Simulation summary

compound	space group	case	method	remark	result	experiment
LaAuSi	P63/mmc	-	r²SCAN	-	electronic density of states near the Fermi level (within about 0.4 eV) 0.481 states/eV per atom	-
NaAlSe$_{2}$ (sodium aluminum selenide)	C2/c	(010) surface plane, 13.2 Å slab	HSE06	-	surface energy per unit area 0.1 J/m²	-
Tl2MnSnBr6	R-3	-	LDA	doubtful: it includes the strain energy of another functional's geometry	enthalpy of formation -0.9 eV/atom	-
Ag1 Bi1 Br2 S1	Cmcm	neutral Ag-site vacancy, supercell size: 30 atoms	HSE06+D3(BJ)	-	theoretical largest spacing between adjacent energy levels near the Fermi level 1.160 eV; theoretical energy gap between occupied and unoccupied states 0.000 eV; highest spin magnetic moment among all atomic sites 0.079 μ_B	-
NbWV$_{2}$O$_{8}$ (niobium tungsten vanadium oxide)	Cm	N-on-O substitution (site 4 of 8), 1 out of 24	HSE06	doubtful: it includes the strain energy of another functional's geometry	substitutional energy 3.2 eV	-
IrCo$_{5}$ intermetallic	Cm	(010) surface plane, 5.1 Å slab	SevenNet-0 (machine-learned potential)	-	surface energy per unit area 2.6 J/m²	-
Ta$_{2}$Mo$_{2}$C$_{3}$ (tantalum molybdenum carbide)	C2/m	(001) surface plane, 10.4 Å slab	HSE06	-	work function 3.9 eV	-
HfAu$_{5}$ intermetallic	C2/m	neutral Au-site vacancy (site 2 of 3), supercell size: 36 atoms	PBEsol	-	electronic density of states near the Fermi level (within about 0.4 eV) 0.437 states/eV per atom	-
Mn$_{2}$Fe$_{2}$Ni$_{3}$ intermetallic	I4mm	Pt-on-Ni substitution (next to 4 Fe, 4 Mn and 4 Ni), doped with 16.7% platinum	PBEsol	doubtful	cell parameter a 2.473 Å; cell parameter along the c axis 24.75 Å; average of the 12 shortest interatomic distances from the doping site 2.545 Å; relative change in volume per atom 3.833 %	-
hexagonal ditantalum nitride	P$\bar{3}$1m	vanadium-on-Ta substitution, 1 out of 18	r²SCAN	-	cell parameter a 5.272 Å; cell parameter along the c axis 4.912 Å; average of the 3 shortest interatomic distances from the doping site 2.092 Å; relative change in volume per atom -1.043 %	-
Al2 As4 In3 P1	Imm2	(100) surface plane, 8.3 Å slab	r2SCAN+D3(BJ)	-	theoretical E$_{gap}$ 1.4 eV	-
Ga8 S3 Te5	Pm	-	PET-OMAD-S+D3(BJ) (machine-learned potential)	-	atomic volume 25 Å^3/atom	-
Mo3 S3 Te5 V1	P1	Ta-on-Mo substitution (site 1 of 3), 1 out of 6	PET-OMat-S (machine-learned potential)	doubtful: it includes the strain energy of another functional's geometry	substitutional energy -0.6 eV	-
V$_{9}$Zn$_{2}$Si$_{16}$ (vanadium zinc silicide)	C2	intermediate defect pair	r²SCAN	-	cell parameter a 13.49 Å; unit-cell edge length b 7.894 Å; cell parameter along the c axis 7.826 Å; shortest Zn–Zn distance 2.988 Å	-
NbNi2Sn	-	(110) film, about 11 Å thick	BEEF-vdW	-	work function 4.7 eV	-
half-Heusler TiPtGe	F$\bar{4}$3m	Y-on-Ti substitution, 1 out of 8	r²SCAN	doubtful: the moment doesn't fit the electron count, so bands are partly filled on this k-mesh	M$_{tot}$ per cell 0.691 μ_B; highest spin magnetic moment among all atomic sites 0.086 μ_B	-
montroydite (mercuric oxide)	Pnma	Sn-on-Hg substitution, 1 out of 16	HLE16	-	theoretical largest spacing between adjacent energy levels near the Fermi level 0.914 eV; theoretical energy gap between occupied and unoccupied states 0.914 eV	undoped HgO (Pnma): band gap = 2.2 eV
Li$_{2}$PdBr$_{6}$ (lithium palladium bromide)	P$\bar{3}$1m	2D sheet, 2L	r²SCAN	-	ionization energy 7.4 eV	-
Ge2SbTe4	P-1	I substituting for Te (5-fold site), 1 in 20	OFR2	-	electronic density of states near the Fermi level (within about 0.4 eV) 0.338 states/eV per atom	-
HfRhCuAl intermetallic	F$\bar{4}$3m	-	HSE06	-	electronic density of states near the Fermi level (within about 0.4 eV) 0.445 states/eV per atom	-
BaZnGe$_{3}$ (barium zinc germanide)	I4mm	(100) surface plane, 4.7 Å slab	r²SCAN	-	average nearest-neighbor distance 2.754 Å; film thickness measured between the outermost atomic centers 2.611 Å; shortest interatomic distance 2.558 Å	-
N1 Nb1 O3 Zr1	P2$_{1}$	(100) surface plane, 14.9 Å slab	WC	-	conduction band minimum below the vacuum level 4.2 eV	-
lead sesquioxide	P2$_{1}$/c	(001) surface plane, 10.8 Å slab	r2SCAN+rVV10	-	ionization energy 5.8 eV	-
NbWMoCo$_{5}$ intermetallic	Amm2	neutral Mo-site vacancy, supercell size: 32 atoms	PBEsol	-	mean outward NN displacement Δr around the defect -0.077 Å; largest atomic shift in the host crystal 0.308 Å	-